Computed values

VTlCs2Se4 (space group Fddd, #70) by r2SCAN+rVV10 → net magnetic moment μ 0.00 μB per atom
Sm2OS2 (space group P21/c), (10-2) surface by the study of adsorption in HSE06 (starting from r2SCAN's structures) → HSE06 adsorption energy of CO -0.37 eV
Pd3K4S2 (space group P-3m1, #164) by HSE06 → theoretical Eg 0.32 eV
RhBO3(10-14) surface (space group R-3c, #167), on: cation by r²SCAN → ΔE_ads(H2O) at a metal/metalloid cation site -1.74 eV, ΔE_ads(NH3) at a metal/metalloid cation site -2.36 eV, relative energy of adsorption ΔEad(H2O) − ΔEad(NH3) at a surface metal or metalloid ion 0.62 eV
SnPt2K(001) surface (space group Pmmn, #59) by r²SCAN → workfunction 2.41 eV
β-NaFeO2-type SnMgN2 by derived from HSE06, and from the study of doping limits (r2SCAN, against HSE06's band edges) → energy span from the hole-doping limit to the electron-doping limit 1.70 eV
BaAl2O4 (space group P63/mcm) by DD-RSH-CAM with spin-orbit coupling → theoretical Eg 8.04 eV [experiment: BaAl2O4 (P63): band gap 5.8 eV (approximate)]
Na6SeS5(0001) surface (space group P321, #150) by r2SCAN+rVV10 → surface energy 0.50 J/m2
Al13Ti7 (space group Pmmm, #47), H interstitial defect (H_i) by r²SCAN → Eb of one added H atom 0.94 eV, relaxation volume of one H interstitial 0.7 Å^3, net spin moment change of the simulation cell after inserting one hydrogen atom 1.72 μB
Ca3PdSnO6 (space group C2/c) by r2SCAN+rVV10, with faces that a learned potential relaxed and DFT didn't → formation energy of a 5 nm nanoparticle from MLIP-relaxed slabs (no DFT relaxation) -2.281 eV atom⁻¹
TaZr2LiN4 (space group P4/mmm, #123) by r²SCAN → ρ_calc 8.11 g/cm^3, E_hull (compound itself excluded from the hull) 71 meV per atom, atomization energy per atom 6.58 eV atom⁻¹, DOS at the Fermi level 0.17 per eV per atom
CoNi3O6 (space group Ia-3, #206) by r²SCAN → bulk modulus 224 GPa
Ba2CeO8 (space group I-42m, #121) by r²SCAN → average volume per atom 18.1 Å^3/atom
alpha-GaGeTe by r2SCAN+rVV10 → ΔEf -0.28 eV atom⁻¹
Na2AlWO5F (space group Imma), interstitial He by r²SCAN (remark: in a cell of 20 atoms) → Eb of one added He atom 0.03 eV, relaxation volume of one He interstitial 5.5 Å^3
Sn3CaNaGeAs4 (space group Pm, #6) by r2SCAN+rVV10 → average volume per atom 24.6 Å^3/atom
Ga4Ni3Ge3 (space group Im-3m, #229) by r²SCAN → net magnetic moment μ 0.00 μB per atom
Al2Sr5Sb6 (space group Pbam, #55) by HSE06 → theoretical Eg 0.59 eV
Cu2Na4Te2S (space group Cmcm, #63) by HSE06 → theoretical Eg 2.97 eV
AlGa4ZnIr6 (space group Immm, #71) by r²SCAN → net magnetic moment μ 0.00 μB per atom
Ga3ScO6(112) surface (space group Pna2_1, #33) by r²SCAN → surface energy 1.38 J/m2
SnGa2BeAs4 (space group I-4, #82), H interstitial defect (H_i) by r²SCAN → relaxation volume of one H interstitial 17.6 Å^3
Sr4O3F2 (space group R-3m, #166) by r²SCAN → ρ_calc 4.78 g/cm^3, E_hull (compound itself excluded from the hull) 46 meV per atom, atomization energy per atom 5.29 eV atom⁻¹
Mo2ZrN4 (space group Pnnm, #58) by r²SCAN → ρ_calc 7.07 g/cm^3, atomization energy per atom 6.23 eV atom⁻¹, DOS at the Fermi level 0.024 per eV per atom